Computed values

tetragonal Sr<sub>2</sub>ZnMoO<sub>6</sub>, (1 0 0) facet, O termination above O | r2SCAN meta-GGA | displacement of surface oxygen atoms away from the middle of the slab: -0.19 Å
orthorhombic CaFeOSe in Cmc2<sub>1</sub>, orthorhombic, (1 3 0) facet, O termination above Fe | r2SCAN meta-GGA | displacement of surface oxygen atoms away from the middle of the slab: -0.38 Å
CuAlO(AsO4) in P21/c, (100) surface, ending in Cu over O | r2SCAN meta-GGA | displacement of surface copper atoms away from the middle of the slab: -1.08 Å
tetragonal NiPdGe in P4/nmm, tetragonal, (1 0 0) facet, NiPdGe termination above NiPdGe | r2SCAN meta-GGA | displacement of surface nickel atoms away from the middle of the slab: -0.07 Å | displacement of surface palladium atoms away from the middle of the slab: -0.26 Å | displacement of surface germanium atoms away from the middle of the slab: 0.04 Å
T2-MgAl<sub>2</sub>C<sub>2</sub>, (10-10) facet, a half layer of Mg termination above AlC | r2SCAN meta-GGA | displacement of surface magnesium atoms away from the middle of the slab: -0.41 Å
trigonal molybdenum sulfide selenide (MoSeS) in P-3m1, trigonal, (0001) facet, Se termination above Mo | r2SCAN+rVV10 | displacement of surface selenium atoms away from the middle of the slab: 0.00 Å
monoclinic Ba<sub>3</sub>Zn<sub>2</sub>P<sub>4</sub> in C2/m, monoclinic, (0 1 0) facet, Ba<sub>3</sub>Zn<sub>2</sub>P<sub>4</sub> termination above Ba<sub>3</sub>Zn<sub>2</sub>P<sub>4</sub> | r2SCAN+rVV10 | displacement of surface barium atoms away from the middle of the slab: -0.06 Å | displacement of surface phosphorus atoms away from the middle of the slab: -0.03 Å | displacement of surface zinc atoms away from the middle of the slab: -0.19 Å
monoclinic BaBi<sub>2</sub>F<sub>8</sub> in C2/m, monoclinic, (0 0 1) facet, a half layer of BaF<sub>2</sub> termination above F | r2SCAN meta-GGA | displacement of surface fluorine atoms away from the middle of the slab: -0.11 Å | displacement of surface barium atoms away from the middle of the slab: -0.42 Å
orthorhombic Ni<sub>3</sub>PdSi<sub>4</sub> in Pmm2, orthorhombic, (0 1 0) facet, a half layer of PdSi termination above NiSi | r2SCAN meta-GGA | displacement of surface silicon atoms away from the middle of the slab: -0.19 Å | displacement of surface palladium atoms away from the middle of the slab: -0.12 Å
monoclinic RhSbP in P2<sub>1</sub>/c, monoclinic, (0 0 1) facet, Sb termination above P | r2SCAN meta-GGA | displacement of surface antimony atoms away from the middle of the slab: -0.06 Å
theta-Ni2Si in P63/mmc, (10-10) surface, ending in NiSi over 2 Ni | r2SCAN meta-GGA | displacement of surface nickel atoms away from the middle of the slab: -0.01 Å | displacement of surface silicon atoms away from the middle of the slab: -0.05 Å
orthorhombic Sc<sub>3</sub>IrC<sub>4</sub> in Immm, orthorhombic, (1 0 0) facet, Sc<sub>3</sub>IrC<sub>4</sub> termination above Sc<sub>3</sub>IrC<sub>4</sub> | r2SCAN meta-GGA | displacement of surface scandium atoms away from the middle of the slab: -0.04 Å | displacement of surface iridium atoms away from the middle of the slab: -0.16 Å | displacement of surface carbon atoms away from the middle of the slab: -0.15 Å
tetragonal BaCu<sub>9</sub>Ge<sub>4</sub> in I4/mcm, tetragonal, (0 0 1) facet, a half layer of Ba termination above 2 Cu | r2SCAN meta-GGA | displacement of surface barium atoms away from the middle of the slab: -0.03 Å
IrSiTe in P21/c, (001) surface, ending in Te over Si | r2SCAN meta-GGA | displacement of surface tellurium atoms away from the middle of the slab: 0.08 Å
Hf7TiO16 in P-1, (01-1) surface, ending in 2 O over 2 O and HfTiO2 | r2SCAN meta-GGA | displacement of surface oxygen atoms away from the middle of the slab: 0.01 Å
SbTe2Se6 in C2/m, (40-1) surface, ending in Se over Te, Se, Se and Sb | r2SCAN+rVV10 | displacement of surface selenium atoms away from the middle of the slab: -1.05 Å
orthorhombic Ba<sub>3</sub>O in Cmme, orthorhombic, (0 1 0) facet, a half layer of Ba termination above Ba and O | r2SCAN+rVV10 | displacement of surface barium atoms away from the middle of the slab: -0.11 Å
monoclinic Ba<sub>2</sub>Cu<sub>2</sub>Cd<sub>2</sub>S<sub>5</sub> in C2/m, monoclinic, (0 0 1) facet, a half layer of S termination above S and Ba | r2SCAN meta-GGA | displacement of surface sulfur atoms away from the middle of the slab: 0.07 Å
tetragonal Tl<sub>2</sub>CdGeTe<sub>4</sub> in I-42m, tetragonal, (1 1 0) facet, a half layer of Tl termination above Te | r2SCAN+rVV10 | displacement of surface thallium atoms away from the middle of the slab: -0.38 Å
cubic LaIr<sub>2</sub> in Fd-3m, cubic, (1 1 1) facet, a half layer of Ir termination above La | r2SCAN meta-GGA | displacement of surface iridium atoms away from the middle of the slab: -0.17 Å
orthorhombic CrOF in Pmmn, orthorhombic, (0 0 1) facet, F termination above Cr | r2SCAN+U+rVV10 | displacement of surface fluorine atoms away from the middle of the slab: 0.00 Å
orthorhombic LaIrO<sub>3</sub> in Pnma, orthorhombic, (0 0 1) facet, 2 O termination above O | r2SCAN meta-GGA | displacement of surface oxygen atoms away from the middle of the slab: -0.04 Å
Th2N2Te in I4/mmm, (001) surface, ending in half a plane of Te over Th | r2SCAN meta-GGA | displacement of surface tellurium atoms away from the middle of the slab: -0.28 Å
Ba2CaIn2P4 in C2/m, (001) surface, ending in Ba over P | r2SCAN+rVV10 (remark: The ionisation energy lies outside the usual range, so it may be wrong) | displacement of surface barium atoms away from the middle of the slab: -0.46 Å